Compound & Space group & Theory & Result \\
\hline
intermetallic CrNiRh₆ & P4/mmm, no. 123 & r²SCAN & interband imaginary permittivity ε″ at 0.5 eV 152; interband imaginary permittivity ε″ at 0.75 eV 83; interband imaginary permittivity ε″ at 1 eV 69; interband imaginary permittivity ε″ at 1.25 eV 54; interband imaginary permittivity ε″ at 1.5 eV 47; interband imaginary permittivity ε″ at 2 eV 31 \\
intermetallic MgHfCu₂ & P4/mmm, no. 123 & r²SCAN & interband imaginary permittivity ε″ at 0.5 eV 33; interband imaginary permittivity ε″ at 0.75 eV 26; interband imaginary permittivity ε″ at 1 eV 23; interband imaginary permittivity ε″ at 1.25 eV 23; interband imaginary permittivity ε″ at 1.5 eV 27; interband imaginary permittivity ε″ at 2 eV 12 \\
intermetallic CaAgAl₃ & I4mm, no. 107 & r²SCAN & interband imaginary permittivity ε″ at 3 eV 21; interband imaginary permittivity ε″ at 5 eV 3.6 \\
intermetallic ZrTi₃Pd₁₂ & P4/mmm, no. 123 & r²SCAN & interband imaginary permittivity ε″ at 0.5 eV 14; interband imaginary permittivity ε″ at 0.75 eV 15; interband imaginary permittivity ε″ at 1 eV 22; interband imaginary permittivity ε″ at 1.25 eV 29; interband imaginary permittivity ε″ at 1.5 eV 46; interband imaginary permittivity ε″ at 2 eV 52 \\
intermetallic TiMnSn & P6₃/mmc, no. 194 & r²SCAN & interband imaginary permittivity ε″ at 0.5 eV 15; interband imaginary permittivity ε″ at 0.75 eV 17; interband imaginary permittivity ε″ at 1 eV 27; interband imaginary permittivity ε″ at 1.25 eV 21; interband imaginary permittivity ε″ at 1.5 eV 21; interband imaginary permittivity ε″ at 2 eV 17 \\
intermetallic ScZr₅Rh₆ & Cmmm, no. 65 & r²SCAN & interband imaginary permittivity ε″ at 3 eV 11; interband imaginary permittivity ε″ at 5 eV 13 \\
yttrium palladium antimonide Y₂Pd₆Sb₃ & P6̄2m, no. 189 & r²SCAN & interband imaginary permittivity ε″ at 0.5 eV 80; interband imaginary permittivity ε″ at 0.75 eV 45; interband imaginary permittivity ε″ at 1 eV 34; interband imaginary permittivity ε″ at 1.25 eV 34; interband imaginary permittivity ε″ at 1.5 eV 24; interband imaginary permittivity ε″ at 2 eV 18 \\
intermetallic Y₂Ni₂Pt & Immm, no. 71 & r²SCAN & interband imaginary permittivity ε″ at 3 eV 14; interband imaginary permittivity ε″ at 5 eV 6.8 \\
intermetallic BaZnSn₄ & Cmcm, no. 63 & r²SCAN & interband imaginary permittivity ε″ at 0.5 eV 56; interband imaginary permittivity ε″ at 0.75 eV 40; interband imaginary permittivity ε″ at 1 eV 45; interband imaginary permittivity ε″ at 1.25 eV 38; interband imaginary permittivity ε″ at 1.5 eV 32; interband imaginary permittivity ε″ at 2 eV 22 \\
intermetallic TiFePd₂ & P4/mmm, no. 123 & r²SCAN & interband imaginary permittivity ε″ at 0.5 eV 31; interband imaginary permittivity ε″ at 0.75 eV 27; interband imaginary permittivity ε″ at 1 eV 27; interband imaginary permittivity ε″ at 1.25 eV 31; interband imaginary permittivity ε″ at 1.5 eV 39; interband imaginary permittivity ε″ at 2 eV 34 \\
copper cobalt palladium selenide Cu₂Co₃PdSe₈ & R3m, no. 160 & r²SCAN & interband imaginary permittivity ε″ at 3 eV 10; interband imaginary permittivity ε″ at 5 eV 3.2 \\
Ba4MgZn3 & P4/mmm & r²SCAN & interband imaginary permittivity ε″ at 3 eV 4.7; interband imaginary permittivity ε″ at 5 eV 2.2 \\
intermetallic Ca₂LaZn₆ & P6/mmm, no. 191 & r²SCAN & interband imaginary permittivity ε″ at 0.5 eV 101; interband imaginary permittivity ε″ at 0.75 eV 50; interband imaginary permittivity ε″ at 1 eV 42; interband imaginary permittivity ε″ at 1.25 eV 27; interband imaginary permittivity ε″ at 1.5 eV 17; interband imaginary permittivity ε″ at 2 eV 7.1 \\
intermetallic Sr₂AgIn₆ & C2/m, no. 12 & r²SCAN & interband imaginary permittivity ε″ at 3 eV 11; interband imaginary permittivity ε″ at 5 eV 3.1 \\
intermetallic Hf₃Pt₁₂Au & P4/mmm, no. 123 & r²SCAN & interband imaginary permittivity ε″ at 0.5 eV 41; interband imaginary permittivity ε″ at 0.75 eV 31; interband imaginary permittivity ε″ at 1 eV 30; interband imaginary permittivity ε″ at 1.25 eV 25; interband imaginary permittivity ε″ at 1.5 eV 27; interband imaginary permittivity ε″ at 2 eV 34 \\
intermetallic La₄MgGa₃ & P4/mmm, no. 123 & r²SCAN & interband imaginary permittivity ε″ at 0.5 eV 43; interband imaginary permittivity ε″ at 0.75 eV 37; interband imaginary permittivity ε″ at 1 eV 50; interband imaginary permittivity ε″ at 1.25 eV 43; interband imaginary permittivity ε″ at 1.5 eV 32; interband imaginary permittivity ε″ at 2 eV 23 \\